Computed values

| Compound | Case | Method | Remark | Result |
|---|---|---|---|---|
| bare Cu(111) | reaction [C6H5S]* + RuO4 → [C6H5S]ORuO3* at a full inhibitor layer of benzenethiol (bound by PhSH → C6H5S* + ½ H2; 5.4 per nm²), less one molecule per cell,, 1.48 nm² cell | optB88-vdW//r2SCAN+rVV10 | not checked against measurements; the top may be a constrained point on the way into the layer | transition-state level, with the zero of energy at the separated reactants 0.03 eV |
| Si-terminated CoSi2(111)/Ru(0001) coincidence interface containing interstitial O | one solute atom per 0.86 nm², matched at 7:13 surface cells, rotated by 5.2°, Ru strained by 2% and 2% | RPBE | not checked against measurements; an idealized interface, with no sites tried inside the Ru | ground-state-site segregation energy from an interstitial site in bulk CoSi2 (negative if energetically favourable) -0.82 eV |
| amorphous indium gallium zinc oxide with an atomic ratio of In:Ga:Zn = 5:1:6 | O atom (neighbours Zn at 2.06 Å (which has 4 O), In at 2.09 Å (4 O), In at 2.12 Å (5 O); 2.04 Å from the defect) at an O vacancy (charge +2; the missing O was bonded to 4 In; nearest metals In at 1.8 Å, In at 2.2 Å, In at 2.2 Å, In at 2.8 Å and In at 3.6 Å), 1 eV broadening, energy scale calibrated to ZnO's measured peak | r2SCAN with a full core hole | such values missed their lab check; a learned potential made the glass; includes a lasting rearrangement of the glass | oxygen K-edge photoabsorption onset (defined by σ reaching 0.25 Mb) 530.48 eV; absorption-weighted mean photon energy ⟨E⟩ at the O K edge from 528 to 548 eV 538.14 eV; X-ray absorption peak energy E_p (O K edge, 1st of 3 peaks) 532.7 eV; O K-edge photoabsorption peak location (no. 2 of 3) 538.2 eV; energy of the 3rd of 3 peaks in the O K-edge XAS spectrum 542.7 eV |
| TaN–monoclinic HfO2–TaN junction with all three layers (001)-oriented | O atom (bonded to 3 Hf at 2.11 to 2.53 Å and 1 Ta at 2.23 Å; 2.2 Å into the monoclinic HfO2(001) from the electrode's outer plane) in a stack | PBEsol ΔSCF on r2SCAN geometries | atoms' shifts narrowly missed their lab check; one small model of the interface; the stack has a lower, rebuilt form; the shift's zero is unsure by a few tenths of an eV | O 1s core-level shift with respect to the mean binding energy 3–5.5 Å from the metal in m-HfO2(001) 0.30 eV; initial-state component of the O 1s binding-energy shift, referenced to the average peak position in m-HfO2(001) between 3 and 5.5 Å from the metal 0.59 eV; core-hole screening contribution to the O 1s binding-energy shift, referenced to the mean line in monoclinic HfO2(001) between 3 and 5.5 Å from the metal -0.29 eV |
| molybdenum interstitial in amorphous TaB2 | relaxed from the largest voids, mean over sites | PBEsol on r2SCAN geometries | not checked against measurements; a learned potential made the glass | solution energy referenced to bulk Mo 0.12 eV |
| Na in place of Ba at the 180° domain wall on (100) in tetragonal BaTiO3 | with a and b clamped to SrTiO3, charge -1, defect at (0, 0, 0) of the non-polar parent's cell, one defect per 65 Å² of wall, wall moving held flat | r2SCAN on r2SCAN+rVV10 geometries | not checked against measurements; the defect partly reverses its neighbours; uncorrected for its images' field, which can attract the wall | E_a for the wall step through the defect, easier direction 0.341 eV; activation energy for the domain wall to step through the defect (harder direction) 0.390 eV; overall migration barrier of the domain wall past the defect in the easier direction 0.391 eV; overall energy barrier for the domain wall to pass the defect, harder direction 0.391 eV |
| hydroxylated bixbyite In2O3(111), with 3.4 bridging OH per nm² | band of the rock of CH3 bonded to Si (mixed with the antisymmetric Si-C stretch of CH3 bonded to Si; the 2nd highest in wavenumber of 3 such; 2 modes per cell) at the reacting site after the step O-H* + SiMe3(NMe2) → O-SiMe3* + HNMe2, 1.8 nm² cell | r2SCAN+rVV10 | not checked against measurements; noisy force constants; the product may have lower forms | absolute IR intensity A per cell (E-field perpendicular to the surface) 3.5 km/mol |
| amorphous Si4O5N2 | reaction Si-O + HF → Si-F + H-O of one molecule with one Si-O bond, at one 1.62 Å bond picked as typical, with the attacked Si bonded to 4 O, and the leaving O to 2 Si at an angle of 131° to the bond | transition-state theory on r2SCAN+rVV10 | not checked against measurements; a learned potential made the glass; no tunnelling or back reaction | decadic logarithm of the kinetic prefactor in s⁻¹ with the zero-point vibrational term at 25 °C 12.1; log10 of the first-order rate constant in s⁻¹ at 400 °C for a molecule adjacent to the bond 0.6; log10 of the reaction rate per bond in s⁻¹ at 400 °C, in equilibrium with the gas at 1 bar -2.2; decadic logarithm of the kinetic prefactor in s⁻¹ with the zero-point vibrational term at 400 °C 11.6; log10 of the first-order rate constant in s⁻¹ at 900 °C for a molecule adjacent to the bond 5.1; log10 of the reaction rate per bond in s⁻¹ at 900 °C, in equilibrium with the gas at 1 bar 1.1 |
| Mo(C6H6)2 adsorbed on the (0001) face of β-Si3N4 carrying 6.0 × 10¹⁴ cm⁻² NH2 and 6.0 × 10¹⁴ cm⁻² NH | coverage 0.67 per nm², intact | ωB97M-V//r2SCAN+rVV10 | not checked against measurements | E_ads (negative for stable adsorption) -0.67 eV |
| gas-phase dissociative ionization e⁻ + SiF2(OiPr) → SiF2⁺ + OiPr + 2 e⁻ | - | CCSD(T)//ωB97X-D3(BJ) | not checked against measurements | thermodynamic energy threshold E_thr at 0 K 13.74 eV |
| rock salt GaN | stress-free | LDA | - | cell length a 4.182 Å |
| silicon segregated at the W(001)∥TiN(001) coincidence interface | most stable site, one solute atom per 0.80 nm², matched at 8:9 surface cells, rotated by 45°, TiN strained by -0.2% and -0.2% | r2SCAN | an idealized interface, with no sites tried inside the TiN | shortest Si–W interatomic distance involving the solute 2.54 Å; shortest Si–Ti interatomic distance involving the solute 2.62 Å; shortest Si–N interatomic distance involving the solute 3.18 Å; Si solute charge from Bader analysis -0.65 e; site volume of the Si solute from Voronoi tessellation 15.5 Å^3 |